Simulation summary

formula	space group	case	method	minimum optical phonon frequency ω$_{min}$ at the Γ point (imaginary modes negative) [cm^-1]
GaAlNP	P1	uniaxially strained by +2.25% along [100]	PET-MAD-S 1.6 (machine-learned potential)	114.4
Ni$_{2}$SrF$_{6}$	P$\bar{3}$1m	-	PET-OMat-S (machine-learned potential)	106.5
Pd$_{2}$Pt$_{3}$	P$\bar{3}$m1	in the unit cell of Pt$_{3}$Au$_{2}$	PBEsol	19.53
Hg$_{3}$MgSeTe$_{3}$	R3m	(0001)-plane biaxial strain: -0.8%	PBEsol	16.30